First-principles data

m-HfO2, Hf-site Lu complexed with Hf-site Sn, q = +1, S = 1, approximate C1 symmetry; DD-PBE0 on HSE06 geometries; total hafnium spin population: -0.06 electrons; total lutetium spin population: 0.01 electrons; total oxygen spin population: 2.05 electrons; total tin spin population: -0.01 electrons
ordered Hf0.5Zr0.5O2 (space group Pc), O-site N complexed with Hf-site Ti, polar orthorhombic phase, alternating Hf/Zr (001) layers, charge state 0, S = 1/2, O site coordinated by 2 Hf and 1 Zr (average distance 2.11 Å), approximately C1 symmetry; HSE (remark: this charge is never the stable one); total hafnium spin population: 0.00 electrons; total nitrogen spin population: 0.85 electrons; total oxygen spin population: 0.18 electrons; total titanium spin population: -0.02 electrons; total zirconium spin population: -0.01 electrons